DFT results

* Ga3PAsSb [Imm2]: GGA-PBE lowest optical phonon at the zone centre (negative if imaginary) 54.27 cm⁻¹
* TaW6 [C2/m]: PET-MAD-S 1.6 (machine-learned potential) lowest optical phonon at the zone centre (negative if imaginary) 110.7 cm⁻¹
* YFeNiSi2 [I-4m2]: PET-OMat-S (machine-learned potential) lowest optical phonon at the zone centre (negative if imaginary) 172.3 cm⁻¹
* InGa2Al2As5 [R3m]: PET-OMat-S (machine-learned potential) lowest optical phonon at the zone centre (negative if imaginary) 37.49 cm⁻¹
* MgHgZnTe3 [P3m1]: GGA-PBEsol lowest optical phonon at the zone centre (negative if imaginary) 24.63 cm⁻¹
* MnFe3 [Cmmm]: MEAM (force field) lowest optical phonon at the zone centre (negative if imaginary) 88.50 cm⁻¹
* InGaS3 [R3c]: PET-OMAD-S (machine-learned potential) lowest optical phonon at the zone centre (negative if imaginary) 70.22 cm⁻¹
* Re2RuPtSi2 [Pmn21]: SevenNet-0 (machine-learned potential) lowest optical phonon at the zone centre (negative if imaginary) 43.11 cm⁻¹
* TiAlAs [Fdd2]: PET-OMat-S (machine-learned potential) lowest optical phonon at the zone centre (negative if imaginary) 114.2 cm⁻¹
* Sc3In2AlN6 [C2/m]: PET-MAD-S 1.6 (machine-learned potential) lowest optical phonon at the zone centre (negative if imaginary) 119.2 cm⁻¹
* ZnInAlS4 [R3m]: PET-MAD-S 1.6 (machine-learned potential) lowest optical phonon at the zone centre (negative if imaginary) 57.86 cm⁻¹
* CoPt2Ni [Pmmm]: PET-OMat-S (machine-learned potential) lowest optical phonon at the zone centre (negative if imaginary) 81.19 cm⁻¹